r2SCAN gives the rhombohedral Mg1 N2 Th1 (10-14) surface (R-3m) an E<sub>vac</sub> − E<sub>VBM</sub> of 3.08 eV.
r2SCAN gives triclinic In2 Nb1 Sn1 (P-1) (spin-restricted) a formation enthalpy of -0.04 eV/atom.
r2SCAN predicts that the (001) surface of Li3YMn2Zr2N6 (Cm) has a surface energy per unit area of 0.88 J m-2.
derived from G₀W₀@HSE06 gives monoclinic Ag1 F24 Ga4 K2 Mg4 N1 O1 (Pm) (start: HSE06) a G0W0 correction to the HSE06 band gap of 3.68 eV.